Computed values

1. bond cleavage in Mo(NH$_3$)Cl$_4$* yielding Mo(NH$_2$)Cl$_4$* and H* on the Mo/N-terminated (001) facet of β-phase Mo$_2$N: rev-vdW-DF2 (remark: this method puts whole depositions too far uphill) reaction energy (each species adsorbed separately) -0.18 eV
2. reaction MoO(acac)2* → MoO(acac)* + acac* on Mo(110), acac: acetylacetonate: RPBE//rev-vdW-DF2 (remark: this method puts whole depositions too far uphill) reaction energy (each species adsorbed separately) -1.17 eV
3. the reaction H2O* + I* → HI* + OH* on Si-terminated PtSi(011) (axes b < a < c): RPBE//rev-vdW-DF2 (remark: not checked against measurements) reaction energy (each species adsorbed separately) 0.35 eV
4. reaction Ru(cod)* → Ru(cyclo[CCH2CH2CHCHCH2CH2CH])* + H* on Ru(0001), cod: 1,5-cyclooctadiene: RPBE//rev-vdW-DF2 (remark: this method puts whole depositions too far uphill) reaction energy (each species adsorbed separately) -0.09 eV
5. decomposition of CHCCHCHC* into CCHCHC* + CH* on the Si-terminated (021) facet of TiSi$_2$ in the C49 structure (cell axes a < c < b): r2SCAN+rVV10//rev-vdW-DF2 (remark: not checked against measurements) reaction energy (each species adsorbed separately) -0.31 eV
6. CH$_3$NC(CH$_3$)O + O → CH$_3$C(O)NCH$_2$ + OH reaction with all species adsorbed on Ir(111): RPBE//rev-vdW-DF2 (remark: not checked against measurements) reaction energy (each species adsorbed separately) 0.40 eV
7. TiI$_2$(ads) → TiI(ads) + I(ads) on Al-terminated Al$_3$Ti(110): optB88-vdW//rev-vdW-DF2 (remark: this method puts whole depositions too far uphill) reaction energy (each species adsorbed separately) 0.55 eV
8. a-SiO$_2$ (4.1 OH/nm²), reaction O-H* + ZrCl4 → O-ZrCl3* + HCl, surface cell area 1.45 nm²: ωB97M-V//r2SCAN+rVV10 (remark: not checked against measurements; one patch of a glass that a learned potential made; the slab has a lower form) reaction energy (from the separated reactants to the adsorbed products) -1.14 eV, reaction energy (from the separated reactants to the separated products) -0.66 eV, desorption energy of the gaseous product 0.48 eV